First-principles data

| Compound | Space group | Case | expt. | Theory | Remark | Result |
|---|---|---|---|---|---|---|
| cubic Ba2 Hf1 O6 Zr1 | Fm-3m, #225 | (001) plane strained biaxially by -3% | - | DFT (PBE) | - | direction-averaged hole mass mh (harmonic mean) 1.147 m_e |
| rutile tin dioxide | - | - | - | PBEsol+D3 | - | total-energy difference E − E_P6422 -582.9 meV/atom |
| rhombohedral CuAlO2 (copper aluminum oxide) | R3m, #160 | - | - | DFT (PBE) | - | average vF 1.238 10⁵ m/s |
| rhombohedral Mg5 O7 Zn2 | R-3m, #166 | +4.5% [11-20] uniaxial strain | - | rigid-ion Morse (force field) | - | V/N 10 Å³ per atom |
| CdSc2S4 | Fd-3m | - | - | DFT (PBEsol) | - | electron band mass 0.24 m_e |
| Ag5PS4I2 | Amm2 | +2% biaxial strain in the (001) plane | - | DFT (PBEsol) | - | a 7.583 Å; b 11.43 Å; lattice parameter c 6.397 Å; mass density 5.704 g cm⁻³; average nearest-neighbour interatomic distance 2.379 Å; minimum first-shell coordination distance d_min of I 2.827 Å |
| hexagonal Cd1 Ni1 Ti1 | P-62m, #189 | - | - | SevenNet-0 (machine-learned potential) | doubtful: it relaxed to a cell whose proportions differ from the given one's by over 8% | wavenumber of the lowest-lying optical phonon at the Brillouin zone centre (negative if imaginary) -34.79 cm-1 |
| tetragonal Mn1 O6 Sr2 Tl2 | I4/mmm, #139 | - | - | r2SCAN meta-GGA | - | magnetic moment per atom 0.0 μB per atom |
| tetragonal Al1 B1 N2 | P-4m2, #115 | (110) plane strained biaxially by +2% | - | DFT (PBE) | - | direction-averaged hole mass mh (harmonic mean) 0.677 m_e; strain energy Es 8.838 meV/atom; average in-plane stress (σxx + σyy)/2 (tensile > 0) 8.536 GPa |
| rhombohedral PbTiO3 (lead titanate) | R3m, #160 | in the BaTiO3 lattice | unstrained PbTiO3 (tetragonal perovskite, P4mm): static permittivity = 200 (298 K) | DFT (PBEsol) | - | ε(0) 194 |
| hexagonal Hf1 N3 Ta2 | P-6m2, #187 | - | - | PET-OMat-S (machine-learned potential) | without LO-TO splitting | highest-frequency Γ mode without LO–TO splitting 463 cm-1 |
| trigonal Al1 Ga1 P2 | P3m1, #156 | - | - | DFT (PBE) | - | direction-averaged hole mass mh (harmonic mean) 0.315 m_e |
| monoclinic Hf1 O4 Zr1 | P21/m, #11 | - | - | DFT (PBEsol) | - | V/N 12 Å³ per atom |
| tetragonal Ge1 Hf2 Si1 V2 | P4mm, #99 | - | - | PET-OMat-S (machine-learned potential) | - | wavenumber of the lowest-lying optical phonon at the Brillouin zone centre (negative if imaginary) 102.9 cm-1 |
| orthorhombic Br1 I2 Pb1 Rb1 | Pmmm, #47 | optimization started from an orthorhombic Pmmm cell | - | DFT (PBEsol) | - | computed VBM–CBM gap 2.0 eV |
| rhombohedral B4 Co3 La1 O12 | R32, #155 | - | - | DFT (PBEsol) | - | electron band mass 1.75 m_e |